We ran HSE06 on the S–Zr complex (S_O–Zr_Si) in α-quartz silicon dioxide (charge -1, spin 1/2, about C1 symmetry, nucleus: O with 2 Si at 1.62 Å, 3.3 Å from the atom with the most spin) and found that its ¹⁷O principal hyperfine coupling constant (smallest in magnitude) is -9.67 MHz, its ¹⁷O principal hyperfine coupling constant (middle by magnitude) is -9.69 MHz, its largest-magnitude principal value of the ¹⁷O hyperfine tensor is -11.6 MHz and its core correction A1c to the ¹⁷O Fermi-contact hyperfine coupling is 0.16 MHz.

We ran HSE06 on the La–Y complex (La_Al–Y_Al) in corundum (aluminum oxide) (charge +2, spin 1, about C1 symmetry, nucleus: O with 2 Al at 1.88 to 1.95 Å, 1 O at 2.14 Å, 1 La at 2.22 Å and 1 Y at 2.26 Å, 6.04 Å from the atom with the most spin) and found that its ¹⁷O principal hyperfine coupling constant (smallest in magnitude) is -4.14 MHz, its ¹⁷O principal hyperfine coupling constant (middle by magnitude) is -4.83 MHz, its largest-magnitude principal value of the ¹⁷O hyperfine tensor is -104 MHz and its core correction A1c to the ¹⁷O Fermi-contact hyperfine coupling is 28.1 MHz.

We ran HSE06 on the Mg–vacancy complex (Mg_Hf–V_O) in HZO (HfZrO4) [Pc, No. 7] (polar orthorhombic phase, Hf and Zr in alternate (001) planes, charge +1, spin 1/2, on the O site with 2 Hf and 1 Zr at a mean 2.11 Å, about C1 symmetry, nucleus: O with 1 Hf at 2.09 Å and 2 Zr at 2.09 to 2.15 Å, 2.62 Å from the atom with the most spin) (remark: this charge is never the stable one) and found that its ¹⁷O principal hyperfine coupling constant (smallest in magnitude) is -0.37 MHz, its ¹⁷O principal hyperfine coupling constant (middle by magnitude) is -0.58 MHz, its largest-magnitude principal value of the ¹⁷O hyperfine tensor is -16.4 MHz and its core correction A1c to the ¹⁷O Fermi-contact hyperfine coupling is 4.14 MHz.

We ran HSE06 on a Cd atom occupying a Hf lattice site in monoclinic hafnia (charge -1, spin 1/2, about C1 symmetry, nucleus: O with 3 Hf at 2.13 to 2.20 Å and 1 Cd at 2.35 Å, 2.67 Å from the atom with the most spin) (remark: this charge is never the stable one) and found that its ¹⁷O principal hyperfine coupling constant (smallest in magnitude) is 0.66 MHz, its ¹⁷O principal hyperfine coupling constant (middle by magnitude) is 1.14 MHz, its largest-magnitude principal value of the ¹⁷O hyperfine tensor is -15.4 MHz and its core correction A1c to the ¹⁷O Fermi-contact hyperfine coupling is 4.48 MHz.

We ran HSE06 on the C–Si complex (C_O–Si_Zr) in monoclinic zirconium dioxide (charge +1, spin 1/2, on the O site with 4 Zr at a mean 2.21 Å, about C1 symmetry, nucleus: O with 3 Zr at 2.06 to 2.18 Å, 2.86 Å from the atom with the most spin) (remark: this charge is never the stable one) and found that its ¹⁷O principal hyperfine coupling constant (smallest in magnitude) is -4.98 MHz, its ¹⁷O principal hyperfine coupling constant (middle by magnitude) is -5.01 MHz, its largest-magnitude principal value of the ¹⁷O hyperfine tensor is -9.59 MHz and its core correction A1c to the ¹⁷O Fermi-contact hyperfine coupling is 0.92 MHz.